Li4UO5 (I4/m) was studied in r2SCAN meta-GGA, where its stiffness coefficient c11 equals 150 GPa, its stiffness coefficient c12 equals 41.9 GPa, its stiffness coefficient c13 equals 54.1 GPa, its stiffness coefficient c33 equals 198 GPa, its stiffness coefficient c44 equals 63.6 GPa and its stiffness coefficient c66 equals 51.6 GPa.

UIrAl (P-62m) was studied in r2SCAN meta-GGA, where its stiffness coefficient c11 equals 203 GPa, its stiffness coefficient c12 equals 82.9 GPa, its stiffness coefficient c13 equals 132 GPa, its stiffness coefficient c33 equals 242 GPa and its stiffness coefficient c44 equals 64.4 GPa.

Within r²SCAN+rVV10, Cd4AsTe2I (I-42m) is found to have a stiffness coefficient c11 of 46.9 GPa, a stiffness coefficient c12 of 34.5 GPa, a stiffness coefficient c13 of 34.5 GPa, a stiffness coefficient c33 of 50.8 GPa, a stiffness coefficient c44 of 16.8 GPa and a stiffness coefficient c66 of 17.1 GPa.

Within r2SCAN meta-GGA, Ba2GaTaO6 (Fm-3m) is found to have a stiffness coefficient c11 of 255 GPa, a stiffness coefficient c12 of 131 GPa and a stiffness coefficient c44 of 122 GPa.

Within r2SCAN meta-GGA, Al2SnO4 (Ama2) is found to have a stiffness coefficient c44 of 14.0 GPa, a stiffness coefficient c55 of 51.0 GPa and a stiffness coefficient c66 of 36.2 GPa.

YAgSn2Se4 (P2/m) was studied in r²SCAN+rVV10, where its stiffness coefficient c44 equals 39.8 GPa, its stiffness coefficient c55 equals 36.7 GPa, its stiffness coefficient c66 equals 22.1 GPa, its stiffness coefficient c15 equals -14.7 GPa, its stiffness coefficient c25 equals 11.5 GPa and its stiffness coefficient c35 equals -3.4 GPa.

Within r2SCAN meta-GGA, green phase Lu211 is found to have a stiffness coefficient c11 of 256 GPa, a stiffness coefficient c12 of 79.6 GPa, a stiffness coefficient c13 of 103 GPa, a stiffness coefficient c22 of 319 GPa, a stiffness coefficient c23 of 69.7 GPa and a stiffness coefficient c33 of 204 GPa.

Within r2SCAN meta-GGA, SrBOF3 (P2_1/c) is found to have a stiffness coefficient c44 of 49.8 GPa, a stiffness coefficient c55 of 29.0 GPa, a stiffness coefficient c66 of 37.0 GPa, a stiffness coefficient c15 of -4.0 GPa, a stiffness coefficient c25 of -3.1 GPa and a stiffness coefficient c35 of -11.8 GPa.

Sc3Hf2Co2 (C2/m) was studied in r2SCAN meta-GGA, where its stiffness coefficient c44 equals 35.7 GPa, its stiffness coefficient c55 equals 36.1 GPa, its stiffness coefficient c66 equals 54.1 GPa, its stiffness coefficient c15 equals -4.7 GPa, its stiffness coefficient c25 equals 0.6 GPa and its stiffness coefficient c35 equals -4.1 GPa.

LiSc(BH4)4 (Ccc2) was studied in r2SCAN meta-GGA, where its stiffness coefficient c44 equals 0.5 GPa, its stiffness coefficient c55 equals 1.5 GPa and its stiffness coefficient c66 equals 4.3 GPa.

Within r2SCAN meta-GGA, Ni3Pt (Pnma) is found to have a stiffness coefficient c44 of 82.3 GPa, a stiffness coefficient c55 of 76.4 GPa and a stiffness coefficient c66 of 81.5 GPa.

Within r²SCAN+rVV10, Sr(ClO4)2·4H2O (P-1) is found to have a stiffness coefficient c44 of 11.8 GPa, a stiffness coefficient c55 of 8.5 GPa, a stiffness coefficient c66 of 11.4 GPa, a stiffness coefficient c14 of 0.6 GPa, a stiffness coefficient c15 of -1.0 GPa and a stiffness coefficient c16 of 0.4 GPa.

Mg5Pd6Au (Immm) was studied in r2SCAN meta-GGA, where its stiffness coefficient c11 equals 175 GPa, its stiffness coefficient c12 equals 103 GPa, its stiffness coefficient c13 equals 76.6 GPa, its stiffness coefficient c22 equals 138 GPa, its stiffness coefficient c23 equals 102 GPa and its stiffness coefficient c33 equals 169 GPa.

In the lab, Er (P63/mmc) shows a C11 of 86.34 GPa (hexagonal, single crystal, 298 K), a C12 of 30.5 GPa (hcp, single crystal, 298 K), a C13 of 22.7 GPa (hcp, single crystal, 298 K, adiabatic), a C33 of 84.45 GPa (hcp, 300 K) and a C44 of 28.1 GPa (hcp, single crystal, 298 K). hcp erbium metal was studied in r2SCAN meta-GGA, where its stiffness coefficient c11 equals 90.2 GPa, its stiffness coefficient c12 equals 30.6 GPa, its stiffness coefficient c13 equals 17.4 GPa, its stiffness coefficient c33 equals 88.0 GPa and its stiffness coefficient c44 equals 31.3 GPa.

Within r2SCAN meta-GGA, SrCaPd2Ga4 (Amm2) is found to have a stiffness coefficient c44 of 18.8 GPa, a stiffness coefficient c55 of 18.2 GPa and a stiffness coefficient c66 of 50.6 GPa.

Within r2SCAN meta-GGA, Zn2Ge3O8 (P4332) is found to have a stiffness coefficient c11 of 215 GPa, a stiffness coefficient c12 of 137 GPa and a stiffness coefficient c44 of 93.7 GPa.